First-principles data

compound; space group; case; theory; remark; result
TiFe2Co5(010); Pbam; -; r2SCAN meta-GGA; -; γ_surf 2.53 J m-2
Cu9Ag(111); Pmmm; -; r2SCAN meta-GGA; -; work function Φ 4.59 eV
vysotskite (PdS); P42/m; (352) surface; r2SCAN meta-GGA; may be polar; γ_surf 0.98 J m-2
AgZnGaS3; C222_1; -; r2SCAN meta-GGA; -; "theoretical density 4.51 g/cm³; formation energy ΔEcp relative to the most competing phases 15 meV atom⁻¹; atomization energy per atom 3.39 eV/atom"
CuGaTeSe; Cc; -; DD-r2SCANH with spin-orbit coupling; -; DD-r²SCANH direct–fundamental gap difference Eg,dir − Eg 0.00 eV
grossular garnet Ca3Al2Si3O12; -; -; DD-r2SCANH; -; calculated bandgap energy 8.98 eV
ZrIrZn; Pnma; -; r2SCAN meta-GGA; -; formation energy -0.72 eV/atom
Mg3WO6; R-3; -; r2SCAN meta-GGA; -; bulk modulus 149 GPa
AgCuZnGeTe4(121); I-4; -; r2SCAN meta-GGA; -; γ_surf 0.35 J m-2
MoAlGe(2-1-11); P3_212; -; r2SCAN meta-GGA; -; "O adsorption energy (r2SCAN) -1.38 eV; N adsorption energy (r2SCAN) -1.12 eV; nitrogen adsorption energy minus oxygen adsorption energy with the r2SCAN meta-GGA functional 0.258 eV"
Co8Pt; I4/mmm; face: (0 0 1); r2SCAN meta-GGA; -; {001} Wulff area fraction 5 %
CeRu2B2(110); Fddd; -; r2SCAN meta-GGA; -; work function Φ 4.26 eV
Al2GeTe; I-42d; -; derived from HSE06, and from the study of doping limits (r2SCAN, against HSE06's band edges); -; energy difference between the n-type and p-type doping limits 1.15 eV
SrGaN; P4/nmm; (001) surface, slab: large; the study of adsorption in HSE06 (starting from r2SCAN's structures); -; ΔE_H* (HSE06) -0.58 eV
AgCdInS3; Cc; -; r2SCAN+rVV10; -; bulk modulus 61 GPa
ThAu2; P6/mmm; -; r2SCAN+rVV10; -; formation energy -0.76 eV/atom